Simulation summary

Calculations on amorphous Ga-Zn oxide (Ga:Zn = 5:1) with HSE06 (remark: a learned potential made the glass) yield a CBM projected onto Ga, as a share of the total of 39 %, a CBM projected onto Zn, as a share of the total of 9 % and a CBM projected onto O, as a share of the total of 53 %.